Simulation summary

According to BEEF-vdW, titanium vanadium sulfide (TiVS4) (space group P2/m) (on the lattice of HfVS4) (remark: doubtful: it relaxed to a cell whose proportions differ from the given one's by over 8%) has a DOS within ~0.2 eV of E_F of 0.531 states/eV per atom, a spin polarization ratio near the Fermi energy of 94.93 % and a largest local magnetic moment (spin contribution) of 1.093 μB. According to DFT-LDA, V2B3 (space group Cmcm) has a DOS within ~0.2 eV of E_F of 0.399 states/eV per atom.